formula	space group	theory	remark	ratio of bulk modulus to shear modulus	longitudinal elastic wave velocity (v<sub>l</sub>) [km s⁻¹]	sound velocity v<sub>T</sub> (shear mode) [km s⁻¹]	mean sound speed [km s⁻¹]	characteristic Debye temperature Θ [K]	κ<sub>min</sub> [W/m-K]
Bi<sub>2</sub>ClO<sub>4</sub>Tb	P4/mmm, no. 123	r2SCAN meta-GGA	-	1.92	3.97	2.20	2.45	285	0.71
AgInPdSr	R3m, no. 160	r2SCAN meta-GGA	metallic, and in good metals electrons carry most of the heat	2.27	3.37	1.77	1.98	201	0.45
inverse perovskite OSnSr<sub>3</sub>	-	r2SCAN+rVV10	-	1.22	4.65	2.91	3.20	318	0.65
SnSbF5	Cc	r2SCAN meta-GGA	-	1.47	2.42	1.44	1.60	185	0.45
IrMo<sub>2</sub>Ti<sub>3</sub>	Cmmm, no. 65	r2SCAN meta-GGA	metallic, and in good metals electrons carry most of the heat	3.21	5.51	2.58	2.91	349	0.96
ZnNi3B4O10	P1	r2SCAN+U	-	2.56	7.18	3.64	4.08	575	1.8
Mg2HgTe3	Cc	r2SCAN+rVV10	-	3.05	3.32	1.59	1.79	164	0.35
Ga<sub>4</sub>LaMg	P6/mmm, no. 191	r2SCAN meta-GGA	metallic, and in good metals electrons carry most of the heat	1.99	4.36	2.39	2.67	291	0.68